With SOGGA, we obtain for O$_4$VZn$_2$ in No. 227 a net magnetic moment μ of 0.1 μB per atom.

With r²SCAN, we obtain for ordered Ca$_{0.75}$Sr$_{0.25}$O in No. 65 (remark: without LO-TO splitting) an ω$_{max}$(Γ) of 491 cm^-1.

With GW (G0W0 from r²SCAN), we obtain for Au$_2$Br$_4$CsRb$_5$ in No. 12 ((001)-plane biaxial strain: -1.5%, cell clamped out of plane) a computed energy gap of 5.5 eV.

Calculations on PtRhTa in No. 44 with r²SCAN yield a volume per atom of 15 Å³/atom.